Simulation summary

At the r2SCAN level, a neutral Sr-on-Pd antisite in SrPd3O4 in Pm-3n (32-atom cell) shows an electronic density of states near the Fermi level (within about 0.4 eV) of 0.157 states/eV per atom.
According to r2SCAN, hexagonal TaWS2Se2 in P-6m2 (remark: doubtful) has an electronic density of states near the Fermi level (within about 0.4 eV) of 0.367 states/eV per atom.
At the r2SCAN level, a neutral Ca-on-Y antisite defect (3-fold site) in hexagonal Ca2Y2CAs2 in P-6m2 (28-atom cell) (remark: doubtful) shows an electronic density of states near the Fermi level (within about 0.4 eV) of 0.176 states/eV per atom.
According to LAK, CsCl-type CoFe (remark: doubtful) has an electronic density of states near the Fermi level (within about 0.4 eV) of 0.298 states/eV per atom and a spin polarization ratio near the Fermi energy of -16.26 %.
At the r2SCAN level, W3TiSi2C6 in P31m shows an electronic density of states near the Fermi level (within about 0.4 eV) of 0.393 states/eV per atom.
According to r2SCAN, orthorhombic HfTi2TaNb2N6 in Pmm2 has an electronic density of states near the Fermi level (within about 0.4 eV) of 0.377 states/eV per atom and a formation energy referenced to the Pmm2 phases of HfTi2Nb3N6 and HfTi2Ta3N6 of 5.532 meV atom⁻¹.
At the PBE level, SrCu2As2 in Fmmm shows an electronic density of states near the Fermi level (within about 0.4 eV) of 0.374 states/eV per atom.
At the PBE level, a substitutional Sc impurity at the Lu site in C15 LuNi2 (12.5% Sc) shows an electronic density of states near the Fermi level (within about 0.4 eV) of 0.765 states/eV per atom.
According to PBE, trigonal TaNbMo2C2 in P3m1 has an electronic density of states near the Fermi level (within about 0.4 eV) of 0.403 states/eV per atom.
At the AM05 level, a substitutional N impurity at the C site in rhombohedral TaNbC2 in R-3m (1 in 14) shows an electronic density of states near the Fermi level (within about 0.4 eV) of 0.328 states/eV per atom.
According to r2SCAN, hexagonal NbCrAlC in P63mc has an electronic density of states near the Fermi level (within about 0.4 eV) of 0.558 states/eV per atom.
At the LDA level, fluorite-type NbH2 shows an electronic density of states near the Fermi level (within about 0.4 eV) of 0.363 states/eV per atom.